EuIr2B2 (Fddd)
functional: DFT (r2SCAN)
field gradient Vzz (Eu): 11.8 ×10²¹ V/m²
field gradient's asymmetry (Eu): 0.11
quadrupole coupling size (Eu): 258 MHz
highest NQR line (Eu): 77.3 MHz
field gradient Vzz (B): -1.24 ×10²¹ V/m²
field gradient's asymmetry (B): 0.97

CsUTiSe5 (Pmma, no. 51)
functional: r²SCAN+rVV10
mean Bader basin volume (Cs): 35.5 Å³
mean Bader basin volume (U): 19.7 Å³
mean Bader basin volume (Ti): 9.6 Å³
mean Bader basin volume (Se): 30.8 Å³

VIrGa (Cmcm, no. 63)
functional: DFT (r2SCAN)
remark: With all its spins parallel, the crystal lies 33 meV per spin above this order in r2SCAN, which is far less than in the model. So its spins don't follow the model, and none of these values can be relied on
mean spins with what they induce (V): 1.14 μB

MnNi2Pt3 (Cmmm)
functional: DFT (r2SCAN)
sizes of spin moments (with spin-orbit coupling, Mn): 3.92 μB
sizes of spin moments (with spin-orbit coupling, Pt): 0.20 μB
net spin moment (with spin-orbit coupling): 2.30 μB per formula unit